chalcopyrite CdSnP$_2$ in I$\bar{4}$2d, silver atom occupying a cadmium lattice site (AgCd), substituted fraction x = 1/8 / DFT (r2SCAN) / calculated widest DOS gap near the Fermi level E$_F$: 0.729 eV / calculated HOMO-LUMO energy gap ΔE$_{HL}$: 0.000 eV [observed: undoped CdSnP2 (I-42d): band gap = 1.14 eV]
La2Zr2GeO9 in C2/m / optB86b-vdW / calculated widest DOS gap near the Fermi level E$_F$: 3.957 eV / calculated HOMO-LUMO energy gap ΔE$_{HL}$: 3.957 eV